Calculated properties

Na₄Si₃Ge in Pmm2 (-1% biaxial strain parallel to (010)) was studied in r²SCAN, where its density of states within about 0.2 eV of the Fermi level equals 0.248 states/eV per atom, its energy relative to the unstrained cell equals 1.274 meV/atom and its mean in-plane stress, positive in tension equals -0.914 GPa.
GeH₃Cl in Cmc2₁ (-1% biaxial strain parallel to (001)) was studied in r2SCAN+D3(BJ), where its energy relative to the unstrained cell equals 0.137 meV/atom and its mean in-plane stress, positive in tension equals -0.146 GPa.
InGa₆N₄As₃ in R3m ((0001)-plane biaxial strain: +1%, cell clamped out of plane) was studied in HSE, where its density of states within about 0.4 eV of the Fermi level equals 0.070 states/eV per atom, its energy relative to the unstrained cell equals 2.476 meV/atom and its mean in-plane stress, positive in tension equals 2.362 GPa.
Within HSE, MgV₂O₅ in Cmcm (at 6 GPa) is found to have a calculated band gap of 3.45 eV.
MnAl2 in P4/mmm (spins 120° spiral) was studied in GGA-PBEsol (remark: doubtful), where its largest spin moment on one atom equals 0.504 μB and its energy relative to the parallel start equals 42.05 meV per Mn atom.
Within HISS, EuMgAl3 in I-4m2 is found to have a volume of 22.9 Å³/atom.
Within HSE, ZrCoGe in Pnma (+1% uniaxial strain along [010]) is found to have a volume of 15.3 Å³/atom.
Within GLLB-SC, NaAg₃HfTe₄ in P4̄3m (under uniaxial strain of +0.8% in the [001] direction) is found to have a hole mass (harmonic mean over directions) of 0.539 m_e.
Within rigid-ion Morse (force field), Ba₄Ge₃O₁₀ in I4/mmm is found to have an elastic constant C44 of 54.08 GPa, a Poisson's ratio (Hill average) of 0.319, a longitudinal speed of sound in a polycrystal of 5.717 km/s, a transverse speed of sound in a polycrystal of 2.950 km/s and an elastic Debye temperature of 417.4 K.
Within HSE, Os2B3 in P63/mmc is found to have an energy of formation of -0.32 eV/atom.
Within GGA-PBEsol, Ba₃In₂Se₆ in I4/mmm is found to have a density of 5.382 g/cm³, a mean distance to the nearest neighbour of 2.770 Å, a lattice constant a of 5.120 Å, a lattice constant c of 26.25 Å and a mean distance from the In site to its 5 nearest neighbours of 2.648 Å.
Within MS-PBEl, LaMn₂GeSi in I4mm ((001)-plane biaxial strain: +1.5%, cell clamped out of plane) is found to have a calculated band gap of 0.00 eV.
Within r²SCAN, MgTiAg₄ in Cmmm (under uniaxial strain of +0.75% in the [100] direction) is found to have a volume of 17.2 Å³/atom.
Mg₂AsN₃ in Cmce was studied in PET-OMat-S (machine-learned potential), where its lowest optical phonon at the zone centre (negative if imaginary) equals -189.2 cm⁻¹.
C₄H₆ in C2/m was studied in HSE06+D3(BJ), where its calculated smallest direct gap equals 6.314 eV.
Within rev-vdW-DF2, HfZrPtS6 in P3m1 is found to have an energy of formation of -1.30 eV/atom.
CsDyO₂ in R3̄m (at the lattice parameters of RbDyO₂) was studied in GGA-PBEsol, where its calculated band gap equals 0.00 eV.
Within GGA-PBEsol, EuSe₂ in P4/nmm is found to have an energy of formation of -1.50 eV/atom.
Cd₃SbCl₃ in Pm3̄m (at the lattice parameters of Cd₃SbBr₃) was studied in r²SCAN, where its density of states within about 0.2 eV of the Fermi level equals 0.061 states/eV per atom, its shear modulus (Hill average) equals 17.69 GPa, its Young's modulus (Hill average) equals 45.01 GPa, its elastic constant C11 equals 60.05 GPa, its elastic constant C12 equals 19.35 GPa and its elastic constant C44 equals 16.11 GPa.
C2H6Cd in P21/c was studied in MS1 (remark: doubtful), where its hole mass (harmonic mean over directions) equals 1.712 m_e.
V₅Rh₆Ni in Immm (under uniaxial strain of -2% in the [100] direction) was studied in GGA-PBEsol, where its volume equals 12.9 Å³/atom.
Within r²SCAN, RuAgCo in Pmm2 (at the lattice parameters of RuIrCo) is found to have a reflectance at 589 nm of 66.89 %, a refractive index at 589 nm of 3.666, an extinction coefficient at 589 nm of 4.746, a refractive index at 193 nm of 1.032 and an extinction coefficient at 193 nm of 1.997.
C₆H₁₈Si₂S in C2/c was studied in rVV10, where its mean electron mass equals 0.52 m_e.
BiTe in P6₃/mmc was studied in WC (remark: doubtful), where its density of states within about 0.2 eV of the Fermi level equals 0.822 states/eV per atom.